First-principles data

Calculations on monoclinic Au2BaSe2SiTe2 (C2, No. 5) with HSE12s yield an average electron effective mass of 0.43 mₑ.
Calculations on In2Al2SbAs3 (Cm) with SCAN+rVV10 yield an average electron effective mass of 0.07 mₑ.
Calculations on trigonal C5Sn3Ti2 (P3m1, No. 156) with r2SCAN-L yield an average electron effective mass of 0.75 mₑ.
Calculations on Au2Al2SeS3 (C2) with r2SCAN yield an average electron effective mass of 0.34 mₑ.
With r2SCAN, we obtain for cubic GaIrTiZn (F-43m, No. 216) an average electron effective mass of 1.60 mₑ.
Calculations on cubic PRuTa (F-43m, No. 216) with LDA yield an average electron effective mass of 0.28 mₑ.
With LDA+U, we obtain for rhombohedral Ba2CuFO2 (R-3m, No. 166) an average electron effective mass of 0.92 mₑ.
With PBEsol, we obtain for orthorhombic AlGa3P3Sb (Amm2, No. 38) an average electron effective mass of 0.30 mₑ.
With r2SCAN, we obtain for orthorhombic Cu2GeS3 (Cmc21, No. 36) an average electron effective mass of 0.15 mₑ.
With WC, we obtain for rhombohedral InS2Y (R-3m, No. 166) (remark: doubtful) an average electron effective mass of 0.89 mₑ.
Calculations on CdZn3Si2O8 (R-3m) with r2SCAN yield an average electron effective mass of 0.32 mₑ.
Calculations on triclinic Ca2GeO10Si3 (P-1, No. 2) with r2SCAN+rVV10 yield an average electron effective mass of 0.49 mₑ.